| formula | symmetry | case | theory | remark | electronic density of states at the Fermi energy, N(EF) [states/(eV atom)] |
|---|---|---|---|---|---|
| Co | Fm-3m | freestanding 0.69-nm-thick (100)-oriented thin film, thickness of 4 atomic planes | DFT-PBEsol | a lower magnetic state may have been missed | 1.27 |
| MoSi2 | I4/mmm | unsupported nanowire of diameter 0.47 nm with its axis along [110], made, wire stoichiometry Mo2Si4, 6 atoms in the 1D unit cell | DFT (r2SCAN) | partly reconstructed from the ideal cut; magnetic here, unlike the bulk, perhaps spuriously; functionals differ widely on its moments; its moments gain little, and may vanish with more k-points | 0.421 |
| CoAl | Pm-3m | randomly placed Co atoms on Al sites, 11.8 per 100 lattice sites, or 24% of the Al sites, begun with parallel moments | LDA on PBEsol geometries | - | 0.99 |
| Cu | Fm-3m | nitrogen atoms inserted at random interstitial positions, concentration of 2.9 per 100 host sites | DFT-PBEsol | - | 0.31 |
| NiSi2 | Fm-3m | randomly distributed B_Si substitutional defects, Si-site fraction 4%, overall site fraction 2.9/100 | r2SCAN on PBEsol geometries | - | 0.24 |
| NiSi | Pnma | freestanding 1.11-nm-thick (001)-oriented thin film, 16 atomic layers thick, Si surface and Ni subsurface layers on each side, 0.59 Å apart before relaxation | RPBE on rescaled r2SCAN geometries | - | 0.392 |
| TiN | Fm-3m | randomly distributed Ti vacancies, Ti-site fraction 6%, overall site fraction 2.9/100 | r2SCAN on PBEsol geometries | - | 0.36 |
| IrAl | Pm-3m | randomly placed Ir vacancies, 11.8 per 100 lattice sites, or 24% of the Ir sites | LDA on PBEsol geometries | - | 0.24 |